Simulation summary

- Ca<sub>3</sub>Ir<sub>2</sub>As<sub>4</sub> (space group C2/m): r²SCAN unscreened plasma energy of free electrons 2.86 eV, least unscreened plasma energy over polarisations 1.32 eV, lowest plasmon 16.96 eV, sunlight absorbed by an opaque piece 52 %, daylight through a 10 nm film 41 %, width of hyperbolic range 0.00 eV
- LaMg<sub>10</sub>Zn<sub>2</sub> (space group Fmmm): r²SCAN unscreened plasma energy of free electrons 4.21 eV, least unscreened plasma energy over polarisations 3.42 eV, lowest plasmon 11.12 eV, plasmonic quality −ε1/ε2 at 633 nm 1.0, sunlight absorbed by an opaque piece 24 %, daylight through a 10 nm film 20 %
- Ag1 N1 Sc3 (space group I4/mcm): r²SCAN unscreened plasma energy of free electrons 2.66 eV, least unscreened plasma energy over polarisations 2.49 eV, lowest plasmon 6.14 eV, sunlight absorbed by an opaque piece 57 %, daylight through a 10 nm film 34 %, width of hyperbolic range 0.00 eV
- Hf<sub>6</sub>NiAl<sub>2</sub> (space group P-62m): r²SCAN unscreened plasma energy of free electrons 3.85 eV, least unscreened plasma energy over polarisations 1.89 eV, lowest plasmon 16.26 eV, sunlight absorbed by an opaque piece 45 %, daylight through a 10 nm film 21 %, width of hyperbolic range 0.00 eV
- Ni<sub>4</sub>RhCu<sub>4</sub> (space group I4/mmm): r²SCAN unscreened plasma energy of free electrons 5.54 eV, least unscreened plasma energy over polarisations 5.47 eV, plasmonic quality −ε1/ε2 at 633 nm 0.76, sunlight absorbed by an opaque piece 28 %, daylight through a 10 nm film 26 %, width of hyperbolic range 0.00 eV
- SrPdAl<sub>11</sub> (space group C2/m): r²SCAN unscreened plasma energy of free electrons 6.17 eV, least unscreened plasma energy over polarisations 4.86 eV, lowest plasmon 14.84 eV, plasmonic quality −ε1/ε2 at 633 nm 0.85, sunlight absorbed by an opaque piece 21 %, daylight through a 10 nm film 12 %
- CaMg6Zn6 (space group P6/mmm): r²SCAN unscreened plasma energy of free electrons 5.29 eV, least unscreened plasma energy over polarisations 4.91 eV, lowest plasmon 11.48 eV, plasmonic quality −ε1/ε2 at 633 nm 1.0, sunlight absorbed by an opaque piece 21 %, daylight through a 10 nm film 15 %
- ScIr<sub>2</sub> (space group P6<sub>3</sub>/mmc): r²SCAN unscreened plasma energy of free electrons 2.17 eV, least unscreened plasma energy over polarisations 1.72 eV, lowest plasmon 21.20 eV, sunlight absorbed by an opaque piece 36 %, daylight through a 10 nm film 12 %, width of hyperbolic range 0.00 eV
- YPtCuSi<sub>2</sub> (space group I-4m2): r²SCAN unscreened plasma energy of free electrons 5.26 eV, least unscreened plasma energy over polarisations 4.80 eV, lowest plasmon 16.49 eV, plasmonic quality −ε1/ε2 at 633 nm 0.04, sunlight absorbed by an opaque piece 44 %, daylight through a 10 nm film 35 %
- Pd3Cu4Au (space group P4/mmm): r²SCAN unscreened plasma energy of free electrons 5.83 eV, least unscreened plasma energy over polarisations 5.74 eV, plasmonic quality −ε1/ε2 at 633 nm 0.58, sunlight absorbed by an opaque piece 33 %, daylight through a 10 nm film 28 %, width of hyperbolic range 0.00 eV
- MgWRu<sub>2</sub> (space group Fm-3m): r²SCAN unscreened plasma energy of free electrons 2.26 eV, lowest plasmon 20.41 eV, sunlight absorbed by an opaque piece 42 %, daylight through a 10 nm film 10 %, mean interband ε2 from 800 to 2500 nm 25
- MgAg<sub>5</sub> (space group Cmmm): r²SCAN unscreened plasma energy of free electrons 8.47 eV, least unscreened plasma energy over polarisations 8.37 eV, lowest plasmon 7.25 eV, plasmonic quality −ε1/ε2 at 633 nm 8.4, sunlight absorbed by an opaque piece 10 %, daylight through a 10 nm film 56 %
- NbCo2Ru (space group P4/mmm): r²SCAN unscreened plasma energy of free electrons 5.41 eV, least unscreened plasma energy over polarisations 4.85 eV, lowest plasmon 9.59 eV, sunlight absorbed by an opaque piece 36 %, daylight through a 10 nm film 12 %, width of hyperbolic range 0.00 eV
- CaPd<sub>3</sub>Bi<sub>2</sub> (space group C2/m): r²SCAN unscreened plasma energy of free electrons 3.76 eV, least unscreened plasma energy over polarisations 2.67 eV, lowest plasmon 11.22 eV, plasmonic quality −ε1/ε2 at 633 nm 0.20, sunlight absorbed by an opaque piece 42 %, daylight through a 10 nm film 32 %
- Hf2Pd3Au (space group P4mm): r²SCAN unscreened plasma energy of free electrons 4.17 eV, least unscreened plasma energy over polarisations 3.53 eV, lowest plasmon 11.36 eV, sunlight absorbed by an opaque piece 53 %, daylight through a 10 nm film 42 %, width of hyperbolic range 0.00 eV
- Sr<sub>2</sub>Pd<sub>3</sub>Sn<sub>2</sub> (space group C2/m): r²SCAN unscreened plasma energy of free electrons 3.16 eV, least unscreened plasma energy over polarisations 0.99 eV, lowest plasmon 11.60 eV, plasmonic quality −ε1/ε2 at 633 nm 0.21, sunlight absorbed by an opaque piece 46 %, daylight through a 10 nm film 37 %